First-principles data

Crystal  Space group  Case  Method  Remark  Result
HfO<sub>2</sub>(-111) (monoclinic, hydroxylated, 2.3 terminal OH nm⁻² + 2.3 bridging OH nm⁻²)  -  C atom (in C10H24N3W; bonded to 3 H and N; one of 2 alike) of the adsorbed product of the step O-H* + W(NtBu)2(NMe2)2 → O-W(NtBu)2(NMe2)* + HNMe2, surface coverage 0.76 nm⁻²  HSE06 ΔSCF on r2SCAN+rVV10 geometries  not checked against measurements; the product may have lower forms  shift in C 1s binding energy relative to C bonded to 3 H and N in gaseous BTBMW -0.84 eV
chlorinated α-Al2O3(0001), with 5.1 terminal Cl and 5.1 bridging OH per nm²  -  surface O atom (bonded to 3 Al, and to Hf of the adsorbate; 2.4 Å below the adsorbate-free surface's top heavy atom) beside the adsorbed product of the step O-H* + Hf(NEtMe)4 → O-Hf(NEtMe)3* + HNEtMe, coverage 0.73 per nm²  r2SCAN on r2SCAN+rVV10 geometries  the product may have lower forms  ground-state QTAIM charge of O -1.63 e; q<sub>Bader</sub>(O) with the core hole (hole charge included) -0.94 e
InAl3As4  P-43m  interstitial Zn, an ordered alloy  r2SCAN  -  QTAIM charge of the Zn atom with the defect in the +2 charge state 0.59 e; QTAIM charge of the Zn atom with the defect in the 0 charge state -0.19 e
zircon-type ZrSiO<sub>4</sub>  -  vacancy on the zirconium sublattice, M<sub>tot</sub> = 0 μ_B at q = -2, M<sub>tot</sub> = 1 μ_B at q = -3  DD-r2SCAN  a lower electronic state was found; one charge is never the lowest (negative U); the carrier changes its orbital on the way; one vibration describes it poorly; such barriers missed their lab check, and real ones can be far lower  E<sub>b</sub> (Marcus), electron capture, q = -2 0.07 eV; classical activation energy for hole capture at charge -3, from the CC diagram 0.12 eV; Marcus barrier for hole capture in charge state -3 0.12 eV
gas-phase proton-transfer reaction SnCl<sub>2</sub> + PH<sub>3</sub> → Sn(PH<sub>2</sub>)Cl + HCl  -  -  ωB97M-V//ωB97X-D3(BJ)  this method missed its lab check on activation energies; the saddle lies below the separated products  enthalpic barrier at 298 K from infinitely separated reactants along the singlet reaction path 86.2 kJ mol⁻¹
a-GaZnO (Ga:Zn = 1:1)  -  Zn atom (bonded to 4 O; to 5 O without the defect; 2.75 Å from the defect) at an O vacancy (charge +2; the missing O was bonded to 1 Ga and 3 Zn; nearest metals Ga at 2.1 Å, Zn at 2.7 Å, Zn at 2.8 Å, Zn at 2.9 Å and Ga at 3.2 Å)  r2SCAN  not checked against measurements; a learned potential made the glass; includes a lasting rearrangement of the glass; without the cell's charged background, about 0.2 eV higher per unit of positive charge; with the core hole its sign may differ  initial-state Zn 1s core-level binding energy shift relative to the Zn average in the defect-free film -0.13 eV; defect-induced initial-state shift in the Zn 1s binding energy of the same atom -0.16 eV
the second intermediate in the aqueous cleavage of the Si-Si bond of Si(SiH3)F2-SiH3 (a cluster model of silicon) by F⁻  -  4 further explicit waters, etchant at 1 mol/L, associative path; at this point: with the bond broken and a new group on the center  ωB97M-V/SMD//B3LYP-D4  -  net atomic charge of the silicon centre from intrinsic atomic orbitals 1.65 e; leaving-silicon IAO charge -0.28 e
Si on C's site near the interface of nitrided SiO2 on 4H-SiC(11-20)  -  3.8 Å into the 4H-SiC from interface 2, at a site bonded to 4 Si  r2SCAN  one site in one model; the same calculation in HSE06 missed its lab check  effective correlation energy U (negative for negative-U behavior), charge state +1 0.52 eV
the aqueous cleavage of the Ge-O bond of Ge(OH)3-OGe(OH)3 (a cluster model of GeO2) by HF  -  2 further explicit waters, etchant at 1 mol/L, associative path  ωB97M-V/SMD//B3LYP-D4  this method missed its lab check; the vibrations don't confirm a saddle  electronic energy ΔE of the third TS (rupture of the Ge–O bond) measured from the isolated reactants -50.3 kJ mol⁻¹
Zn-for-Ga substitution at a Ga dangling bond with three N back-bonds near the interface of Si<sub>3</sub>N<sub>4</sub> on polar GaN surfaces  -  0.6 Å deep in GaN, interface 1, Ga-face (0001) GaN/Si<sub>3</sub>N<sub>4</sub>  HSE06  one site in one model  net spin magnetic moment in charge state 0 0.00 μB; d(Zn–N), shortest bond of the Zn atom, q = 0 1.955 Å; IAO partial charge on Zn (charge state 0) 1.44 e
tetragonal germanium dioxide  -  vanadium in an interstitial position, lowest-energy structure on the migration pathway  HSE06  the supercell may bias an open shell's anisotropy; not checked against measurements  minimum eigenvalue of the elastic dipole tensor P(q = +2), electron chemical potential at the VBM (positive for a defect that expands the host) 12.1 eV; intermediate principal value of the elastic dipole tensor (positive = expansive) for charge state +2, Fermi level at the VBM 23.5 eV; largest elastic dipole eigenvalue at charge +2, Fermi energy at the valence-band maximum (positive if the lattice expands) 39.5 eV
Al<sub>3</sub>Ru<sub>2</sub>  #139  silver dopant on an aluminum site, lowest-energy inequivalent site, rich limits bounded by the elemental phases or spontaneous vacancy formation, competing compounds not considered  RPBE on r2SCAN geometries  not checked against measurements  solution energy of Ag under Ru-rich conditions, relative to bulk Ag 1.42 eV; solution energy of Ag under Al-rich conditions, relative to bulk Ag 2.54 eV
Al(CH<sub>3</sub>)<sub>2</sub>Cl* → Al(CH<sub>3</sub>)Cl* + CH<sub>3</sub>* on the (110) face of CoAl, Al/Co-terminated, with 3.3 PF<sub>3</sub> nm⁻² preadsorbed  -  surface cell area 0.91 nm²  harmonic transition-state theory on RPBE//rev-vdW-DF2  may be too fast, as any rise to the separated fragments isn't counted  log10 γ (reaction probability per gas-phase collision with the surface, no blocking by the layer, 300 °C) -12.6
initially clean Al(100) surface with Cl at a coverage of 12.6 × 10¹⁴ cm⁻²  -  recoil ejection of AlCl from the surface, kick along the outward normal to the group fragment of 1 Al and 1 Cl as a whole with ligands that it shared with its neighbours, which has 4 Al-Al and 1 Cl-Al bonds to the surface and whose Al lies 3.74 Å below the highest atom, 1.27 nm² cell at 0 K, one trajectory after a recoil of 5.922 eV  r2SCAN molecular dynamics  -  potential energy gained by the system at time 113.7 fs 2.78 eV; potential energy gained by the system at time 135.8 fs 3.00 eV; potential energy gained by the system at time 161.96 fs 3.20 eV; potential energy gained by the system at time 200.39 fs 4.05 eV; potential energy gained by the system at time 247.09 fs 4.04 eV
amorphous In-Ga-Zn oxide (In:Ga:Zn = 10:1:1)  -  In atom (bonded to 5 O at 2.06 to 2.19 Å), defect-free, quenched sample 7  HSE06 on r2SCAN geometries  such values missed their lab check, which had only other elements; a learned potential made the glass  nuclear quadrupole interaction constant C_Q(¹¹⁵In) 185 MHz
gaseous ZrOF  -  name: fluorooxozirconium  G0W0@ωB97X-D3(BJ)//ωB97X-D3(BJ)  not checked against measurements  binding energy of the occupied level numbered 1 from the HOMO, degenerate sets counted once 7.3 eV; binding energy of the occupied level numbered 2 from the HOMO, degenerate sets counted once 11.6 eV; binding energy of the occupied level numbered 3 from the HOMO, degenerate sets counted once 11.8 eV; binding energy of the occupied level numbered 4 from the HOMO, degenerate sets counted once 14.6 eV; binding energy of the occupied level numbered 5 from the HOMO, degenerate sets counted once 15.0 eV; binding energy of the occupied level numbered 6 from the HOMO, degenerate sets counted once 26.1 eV